Computed values

Task: estimate the ωB97M-V//PBE0-D3(BJ) result for the gas-phase reaction TeH(NEtMe) → Te + HNEtMe (remark: not checked against measurements; spin-orbit coupling is treated only roughly).
Answer: reaction enthalpy ΔHr at T = 298 K 46.1 kJ/mol, ΔGr at 298 K and 1 bar 9 kJ/mol, ΔGr at 500 K and 1 bar -17 kJ/mol and ΔGr at 700 K and 1 bar -41 kJ/mol